Computed values

compound, symmetry, method, bulk modulus B [GPa]
Ga2Ge2O7, C2/m, PBEsol, 156